Calculated properties

At the r2SCAN on HSE06 geometries level, the Li-Hf pair (Li_i–Hf_Si) in alpha-quartz silicon(IV) oxide (charge 0, spin 1/2, about C2 symmetry, nucleus: O with 2 Si at 1.60 to 1.62 Å, 4.03 Å from the atom with the most spin, mean of 2 alike) (remark: this charge is never the stable one; in a test radical the isotropic part was over 25% off the all-electron value) shows a ¹⁷O A_iso of -4.73 MHz and an anisotropic part b of the ¹⁷O hyperfine interaction (A∥ = a_iso + 2b) of -0.32 MHz.
According to DD-PBE0 on HSE06 geometries, the Zn-Zn pair (Zn_Al–Zn_Al) in alpha-aluminum(III) oxide (charge 0, spin 1, about Ci symmetry, nucleus: O with 2 Al at 1.85 to 1.94 Å and 2 Zn at 1.98 to 2.16 Å, with the most spin, mean of 2 alike) (remark: HSE06, which gave the structure, may spread the hole too far) has a ¹⁷O A_iso of -24.1 MHz, an anisotropic part b of the ¹⁷O hyperfine interaction (A∥ = a_iso + 2b) of -54.1 MHz, a ¹⁷O quadrupole coupling constant of -12.5 MHz and a net unpaired spin inside the atomic Voronoi polyhedron of 0.684 electrons.
At the PBEsol on HSE06 geometries level, vanadium (V, which isn't a vacancy) on Ti's site in anatase TiO2 (I41/amd) (charge -1, spin 1, about C2v symmetry, nucleus: O with 2 Ti at 1.88 to 1.89 Å and 1 V at 2.07 Å, 2.07 Å from the atom with the most spin) shows a ¹⁷O A_iso of 1.36 MHz, an anisotropic part b of the ¹⁷O hyperfine interaction (A∥ = a_iso + 2b) of -1.26 MHz, a ¹⁷O quadrupole coupling constant of 1.31 MHz and a net unpaired spin inside the atomic Voronoi polyhedron of 0.015 electrons.
At the r2SCAN on HSE06 geometries level, Au incorporated on the Ti sublattice (Au_Ti) in antiferrodistortive strontium titanium trioxide (charge 0, spin 1/2, about C1 symmetry, nucleus: O with 1 Ti at 1.83 Å, 1 Au at 2.15 Å and 3 Sr at 2.56 to 2.80 Å, 2.15 Å from the atom with the most spin) (remark: this charge is never the stable one; some of the distortion may be the host's own; in a test radical the isotropic part was over 25% off the all-electron value) shows a ¹⁷O A_iso of -116 MHz and an anisotropic part b of the ¹⁷O hyperfine interaction (A∥ = a_iso + 2b) of -27.3 MHz.
According to PBEsol on HSE06 geometries, the Zr-S pair (Zr_Hf–S_O) in monoclinic hafnium(IV) oxide (P21/c) (charge +1, spin 1/2, on the O site with 3 Hf at a mean 2.08 Å, about C1 symmetry, nucleus: O with 1 Zr at 2.06 Å and 2 Hf at 2.10 to 2.15 Å, 3.0 Å from the atom with the most spin) (remark: this charge is never the stable one) has a ¹⁷O A_iso of -4.46 MHz, an anisotropic part b of the ¹⁷O hyperfine interaction (A∥ = a_iso + 2b) of -4.07 MHz, a ¹⁷O quadrupole coupling constant of 1.43 MHz and a net unpaired spin inside the atomic Voronoi polyhedron of 0.029 electrons.
According to DD-PBE0 on HSE06 geometries, the Y-F pair (Y_Hf–F_O) in ordered Hf0.5Zr0.5O2 (Pc) (polar orthorhombic phase, Hf and Zr in alternate (001) planes, charge -1, spin 1/2, on the O site with 1 Hf and 2 Zr at a mean 2.11 Å, about C1 symmetry, nucleus: O with 2 Zr at 2.14 to 2.17 Å and 2 Hf at 2.14 to 2.19 Å, 2.17 Å from the atom with the most spin) (remark: this charge is never the stable one) has a ¹⁷O A_iso of -2.60 MHz, an anisotropic part b of the ¹⁷O hyperfine interaction (A∥ = a_iso + 2b) of -6.85 MHz, a ¹⁷O quadrupole coupling constant of -0.75 MHz and a net unpaired spin inside the atomic Voronoi polyhedron of 0.084 electrons.
At the DD-PBE0 on HSE06 geometries level, the vacancy-Ga pair (Va_O–Ga_Zr) in monoclinic zirconium(IV) oxide (P21/c) (charge +2, spin 1/2, on the O site with 3 Zr at a mean 2.09 Å, about C1 symmetry, nucleus: O with 1 Ga at 1.97 Å and 2 Zr at 2.18 to 2.68 Å, with the most spin) shows a ¹⁷O A_iso of -48.7 MHz, an anisotropic part b of the ¹⁷O hyperfine interaction (A∥ = a_iso + 2b) of -124 MHz, a ¹⁷O quadrupole coupling constant of -12.4 MHz and a net unpaired spin inside the atomic Voronoi polyhedron of 0.823 electrons.
According to PBEsol on HSE06 geometries, the H-Sc pair (H_i–Sc_Mg) in B1 magnesium monoxide (charge +1, spin 1/2, about C3v symmetry, nucleus: O with 1 H at 1.98 Å, 5 Mg at 2.08 to 2.23 Å and 1 Sc at 2.13 Å, 1.98 Å from the atom with the most spin, mean of 3 alike) (remark: this charge is never the stable one) has a ¹⁷O A_iso of -47.6 MHz, an anisotropic part b of the ¹⁷O hyperfine interaction (A∥ = a_iso + 2b) of -16.4 MHz, a ¹⁷O quadrupole coupling constant of 0.53 MHz and a net unpaired spin inside the atomic Voronoi polyhedron of 0.100 electrons.
According to DD-PBE0 on HSE06 geometries, the Li-Ca pair (Li_Ga–Ca_Ga) in beta-gallium sesquioxide (C2/m) (charge 0, spin 1/2, on the Ga site with 4 O at a mean 1.84 Å and the Ga site with 6 O at a mean 2.00 Å, about C1 symmetry, nucleus: O with 1 O at 1.31 Å, 1 Li at 1.92 Å and 1 Ga at 2.00 Å, 1.31 Å from the atom with the most spin) has a ¹⁷O A_iso of -42.1 MHz, an anisotropic part b of the ¹⁷O hyperfine interaction (A∥ = a_iso + 2b) of -76.9 MHz, a ¹⁷O quadrupole coupling constant of -14.3 MHz and a net unpaired spin inside the atomic Voronoi polyhedron of 0.425 electrons.
At the HSE06 hybrid DFT level, Pb on Zn's site in wurtzite ZnO (P63mc) (charge +1, spin 1/2, about C3v symmetry, nucleus: O with 4 Zn at 1.98 to 2.02 Å, 3.16 Å from the atom with the most spin) shows a ¹⁷O A_iso of -3.29 MHz, an anisotropic part b of the ¹⁷O hyperfine interaction (A∥ = a_iso + 2b) of -1.75 MHz, a ¹⁷O quadrupole coupling constant of 0.39 MHz, an electric field gradient asymmetry parameter of 0.00, a net unpaired spin inside the atomic Voronoi polyhedron of 0.010 electrons and a p contribution to the site's PAW-sphere spin magnetisation of 0.007 electrons.
According to PBEsol on HSE06 geometries, the vacancy-P pair (Va_O–P_Si) in zircon (ZrSiO4) (charge 0, spin 1/2, about Cs symmetry, nucleus: O with 1 Si at 1.63 Å and 2 Zr at 2.16 to 2.19 Å, 2.16 Å from the atom with the most spin) has a ¹⁷O A_iso of 6.66 MHz, an anisotropic part b of the ¹⁷O hyperfine interaction (A∥ = a_iso + 2b) of -1.10 MHz, a ¹⁷O quadrupole coupling constant of -2.71 MHz and a net unpaired spin inside the atomic Voronoi polyhedron of 0.057 electrons.
According to DD-PBE0 on HSE06 geometries, the H-Ge pair (H_i–Ge_La) in A-type lanthanum sesquioxide (charge +1, spin 1/2, about Cs symmetry, nucleus: O with 1 Ge at 1.93 Å and 3 La at 2.53 to 2.58 Å, 1.93 Å from the atom with the most spin, mean of 2 alike) (remark: this charge is never the stable one) has a ¹⁷O A_iso of -107 MHz, an anisotropic part b of the ¹⁷O hyperfine interaction (A∥ = a_iso + 2b) of -21.7 MHz, a ¹⁷O quadrupole coupling constant of -4.59 MHz and a net unpaired spin inside the atomic Voronoi polyhedron of 0.146 electrons.
According to PBEsol on HSE06 geometries, the vacancy-N pair (Va_In–N_O) in InGaZnO4 (indium gallium zinc oxide) (P2/m) (Ga and Zn ordered in rows, charge -1, spin 1/2, on the In site with 6 O at a mean 2.19 Å and the O site with 1 Ga and 3 In at a mean 2.15 Å, about C1 symmetry, nucleus: O with 2 Ga at 1.88 to 1.95 Å and 2 Zn at 2.00 to 2.25 Å, 2.72 Å from the atom with the most spin) (remark: this charge is never the stable one) has a ¹⁷O A_iso of -16.4 MHz, an anisotropic part b of the ¹⁷O hyperfine interaction (A∥ = a_iso + 2b) of -5.35 MHz, a ¹⁷O quadrupole coupling constant of 4.24 MHz and a net unpaired spin inside the atomic Voronoi polyhedron of 0.032 electrons.
According to HSE06 hybrid DFT, Mn incorporated on the Sn sublattice (Mn_Sn) in cassiterite (tin(IV) oxide) (charge 0, spin 3/2, about D2h symmetry, nucleus: O with 1 Mn at 1.96 Å and 2 Sn at 2.09 Å, 1.96 Å from the atom with the most spin, mean of 2 alike) has a ¹⁷O A_iso of 2.09 MHz, an anisotropic part b of the ¹⁷O hyperfine interaction (A∥ = a_iso + 2b) of 3.06 MHz, a ¹⁷O quadrupole coupling constant of 7.41 MHz, an electric field gradient asymmetry parameter of 0.41, a net unpaired spin inside the atomic Voronoi polyhedron of -0.016 electrons and a PAW-sphere s spin population of the atom of -0.001 electrons.
At the DD-PBE0 on HSE06 geometries level, the Te-O pair (Te_P–O_P) in zinc-blende gallium monophosphide (charge +1, spin 1/2, about C1 symmetry, nucleus: O with 3 Ga at 1.95 to 2.02 Å, part of the defect, 2.93 Å from the atom with the most spin) (remark: this charge is never the stable one) shows a ¹⁷O A_iso of -188 MHz, an anisotropic part b of the ¹⁷O hyperfine interaction (A∥ = a_iso + 2b) of -6.31 MHz, a ¹⁷O quadrupole coupling constant of 6.42 MHz and a net unpaired spin inside the atomic Voronoi polyhedron of 0.097 electrons.
According to r2SCAN on HSE06 geometries, the N-As pair (N_O–As_Ge) in rutile germanium(IV) oxide (charge +1, spin 1/2, about Cs symmetry, nucleus: O with 3 Ge at 1.87 to 1.91 Å, 2.69 Å from the atom with the most spin, mean of 2 alike) (remark: in a test radical the isotropic part was over 25% off the all-electron value) has a ¹⁷O A_iso of -5.79 MHz and an anisotropic part b of the ¹⁷O hyperfine interaction (A∥ = a_iso + 2b) of -4.02 MHz.
At the r2SCAN on HSE06 geometries level, Al on In's site next to N on O's site in bixbyite In2O3 (Ia-3) (charge +2, spin 1/2, on the In site with 6 O at a mean 2.19 Å, about C1 symmetry, nucleus: O with 1 Al at 1.96 Å and 3 In at 2.17 to 2.22 Å, 2.82 Å from the atom with the most spin) (remark: in a test radical the isotropic part was over 25% off the all-electron value) shows a ¹⁷O A_iso of -11.2 MHz and an anisotropic part b of the ¹⁷O hyperfine interaction (A∥ = a_iso + 2b) of -4.38 MHz.